With PBEsol, we obtain for Cs2Au2Se3S in Amm2 (remark: without LO-TO splitting) a top optical phonon of 311 cm-1.
With HSE06, we obtain for GaAl2B2N5 in Imm2 a volume of 8.6 Å³/atom.
With r2SCAN+D4, we obtain for InAl2P2As in I-4m2 an energy of formation of -0.56 eV/atom.
Calculations on Al4P2AsSb in Amm2 with r2SCAN yield a hole mass (harmonic mean over directions) of 0.275 m_e.
With TPSS, we obtain for TaNbPd2 in P4/mmm (remark: doubtful) a mean Fermi velocity of 4.729 10⁵ m/s.
Calculations on Zn5SeS3Te in Cm with PBEsol yield a mean distance from Se to its 4 nearest neighbours of 2.437 Å and a mean distance from S to its 4 nearest neighbours of 2.342 Å.
Calculations on SrFe2O6 in P-31m with r2SCAN (remark: not the ground state) yield a volume of 12.3 Å³/atom.
Calculations on SnCl3Br in Pmn2_1 (at p = 1.5 GPa) with r2SCAN+D3(BJ) (remark: without LO-TO splitting) yield a top optical phonon of 391 cm-1.
Calculations on InAl3P4 in Amm2 (on the lattice of InAl3As4) with HISS yield a calculated smallest direct gap of 2.593 eV.
With TASK, we obtain for Ba2HgBiSb in P2_1/m a density of states within about 0.4 eV of the Fermi level of 0.190 states/eV per atom.
Calculations on PbNb2O6 in C2/m with HSEsol yield a lowest optical phonon at the zone centre (negative if imaginary) of 51.38 cm⁻¹.
Calculations on SrCaRu2Ge2 in P4mm with LAK yield a density of states within about 0.2 eV of the Fermi level of 0.307 states/eV per atom.